Computed values

When the reaction O-H* + HfCp(OMe)3 → O-Hf(C5H5)(OMe)2* + MeOH (HfCp(OMe)3 = (cyclopentadienyl)trimethoxohafnium) at a full inhibitor layer of aniline (bound by aniline + OH* → C6H6N* + H2O; 4.2 per nm²), less one molecule per cell, on a-HfO2 with an OH site density of 6.7 sites/nm² (1.19 nm² slab cell, gas phase at 10 Pa) is calculated with transition-state theory on optB88-vdW//r2SCAN+rVV10 (remark: not checked against measurements; from a constrained structure, not a true saddle; one patch of a glass that a learned potential made; the top may be a constrained point on the way into the layer; with estimated vibrations), the log10 of the rate constant of the reaction from the adsorbed state in s⁻¹ (250 °C) is 2.4, the log10 of the reverse rate constant in s⁻¹ (250 °C) is 6.0 and the log10 of the reaction probability per collision (250 °C) is -5.3.